| Crystal | System | Theory | Remark | Bond dissociation energy (BDE) at 0 K [eV] |
|---|---|---|---|---|
| removal of NiPr2 from gaseous SeCl(NiPr2) to leave SeCl | - | PBE0-D3(BJ)//ωB97X-D3(BJ) | not checked against measurements | 2.29 |
| removal of CF3 from gaseous Mn(CF3)(CO)4 to leave Mn(CO)4 | - | PBE0-D3(BJ)//ωB97X-D3(BJ) | not checked against measurements; a ground state's spin is unsure | 2.44 |
| gas-phase dissociation MgH(NEt2) → Mg(NEt2) + H | - | PBE0-D3(BJ)//ωB97X-D3(BJ) | not checked against measurements | 2.83 |
| the gas-phase dissociation AlF3(py) → AlF2(py) + F | py: pyridine | CCSD(T)//ωB97X-D3(BJ) | not checked against measurements | 7.20 |
| gas-phase dissociation TePh2 → TePh + Ph | - | r2SCAN-D4//ωB97X-D3(BJ) | not checked against measurements | 2.46 |
| the gas-phase dissociation Pt(CO)3(NH3) → Pt(CO)2(NH3) + CO | - | CCSD(T)//ωB97X-D3(BJ) | not checked against measurements | 0.60 |
| gas-phase dissociation HfCl2(OiPr) → HfCl2 + OiPr | - | CCSD(T)//ωB97X-D3(BJ) | not checked against measurements; spin-contaminated | 5.39 |
| gas-phase dissociation GeEt2Cl2 → GeEt2Cl + Cl | - | CCSD(T)//ωB97X-D3(BJ) | not checked against measurements | 4.33 |